Simulation summary

At the DFT (LDA) level, orthorhombic LiAgCu4Ga2S8 (space group Amm2, no. 38) shows a theoretical band gap of 0.00 eV. According to DFT (r2SCAN), the (110) zinc blende CdSe surface (space group F-43m, no. 216) (t_film = 8.6 Å) has a theoretical band gap of 1.78 eV. In experiments on bulk CdSe (zincblende, F-43m), the band gap is 1.7 eV (300 K). At the HISS+SOC level, the (110) orthorhombic Sr2OTe surface (space group Cmcm, no. 63) (t_film = 16.2 Å) shows a theoretical band gap of 2.56 eV. At the DFT-PBEsol level, a (100) slab of Sc2Co2Zn (approximately 10 Å thick, indexed in the ordered unit cell, with Fe on the outermost Co sites) shows a theoretical band gap of 0.00 eV. According to vdW-DF-cx, the (100) orthorhombic GaAl2PAs2 surface (space group Immm, no. 71) (t_film = 5.4 Å) has a theoretical band gap of 0.00 eV. At the HSEsol level, the (010) orthorhombic BaMnF4 surface (space group Cmc21, no. 36) (t_film = 22.6 Å) (remark: not the ground state) shows a theoretical band gap of 4.20 eV. According to hybrid DFT (HSE06), the (110) surface of PtBi2 (space group Pnnm) (8.6 Å film) has a theoretical band gap of 0.00 eV. In the lab, bulk PtBi2 (phase not stated) shows a band gap of 0 eV (a metal, no gap). According to HISS+SOC, the (100) tetragonal ZrSnO4 surface (space group I-4m2, no. 119) (t_film = 4.0 Å) has a theoretical band gap of 5.26 eV. According to hybrid DFT (HSE06), Cd6SSe5 (space group P31m) has a theoretical band gap of 1.61 eV. According to hybrid DFT (HSE06), the (11-20) rhombohedral Al5P2As2Sb surface (space group R3m, no. 160) (t_film = 6.0 Å) has a theoretical band gap of 0.66 eV. According to DFT-PBEsol, monoclinic BaPbHfZrO6 (space group Cm, no. 8) has a theoretical band gap of 3.45 eV. According to DFT (LDA), monoclinic MgYRh2SnSi (space group C2/m, no. 12) has a theoretical band gap of 0.00 eV.